First-principles data

With r2SCAN, we obtain for cubic YGa3 in No. 221 (cell parameters taken from YAl3) an incompressibility of 74 GPa.

With RPBE, we obtain for trigonal ordered In0.5Ga0.5Sb in No. 156 (remark: doubtful: it includes the strain energy of another functional's geometry) an enthalpy of formation of -0.15 eV per atom.

With PET-OMAD-S (machine-learned potential), we obtain for tetragonal Pb3S2Se in No. 139 an atomic volume of 26.6 Å3/atom.

With revPBE, we obtain for cubic ordered In0.5Ga0.5 in No. 221 a calculated band gap of 0.00 eV.

Calculations on tetragonal ordered Mg0.75Cd0.125Zn0.125O in No. 123 with PBE yield an effective mass of electrons of 0.27 mₑ.

With MACE-MPA-0 (machine-learned potential), we obtain for trigonal ScBiIn2O6 in No. 164 a lowest zone-center optical phonon frequency (negative if imaginary) of -70.26 1/cm.

With PBE, we obtain for tetragonal Mo2Ga5 in No. 127 (+1.8% shear, axes [100] and [001]) a calculated band gap of 0.00 eV.

Calculations on Ta2MoHg in Fm-3m (at 12 GPa) with LDA (remark: without LO-TO splitting) yield a highest optical phonon frequency at Γ of 207 1/cm.

With PET-OMAD-S (machine-learned potential), we obtain for trigonal ZrTiVN3 in No. 156 (+0.8% [1-100] uniaxial strain) a strain energy per atom of 0.508 meV atom⁻¹ and a uniaxial stress (+ tensile, − compressive) of 2.129 GPa.

With SCAN, we obtain for cubic lanthanum hexaboride in No. 221 (-0.75% [001] uniaxial strain) a density of electronic states g(E) within roughly 0.2 eV on either side of the Fermi level of 0.123 states/eV per atom, a strain energy per atom of 0.944 meV atom⁻¹ and a uniaxial stress (+ tensile, − compressive) of -3.799 GPa.

With LDA, we obtain for tetragonal LiSc in No. 129 (17% unlike-species pairs, P4/nmm ordering) a density of electronic states g(E) within roughly 0.2 eV on either side of the Fermi level of 1.222 states/eV per atom.

With PBEsol, we obtain for orthorhombic ordered SrZr0.5Ti0.5O3 in No. 38 (pressurized to 6 GPa) a distance from zirconium to the furthest atom in its first coordination sphere of 2.063 Å and a ΔV/V of -3.769 %.